RPBE on rescaled r²SCAN geometries gives an unsupported (111) film with a thickness of 0.67 nm, made of Ir (No. 225) (slab of 3 atomic layers, ordered Cl adlayer (7.8 atoms/nm²) on the top surface, 300 K, transport along [1-21]) (remark: not checked against measurements; the adsorbed atoms are so close that they probably repel and overlap) a ballistic Landauer conductance per width of 14.1 G₀/nm, a specific ballistic conductance Gb/A of 1.62 ×10¹⁵ S/m², a ballistic G/A as a fraction of the bulk value of 0.821, a (σ/τ)/(σ/τ)_bulk at equal constant τ of 0.615 and a ballistic conductance normalised by that of the bare film for the same transport direction of 0.804.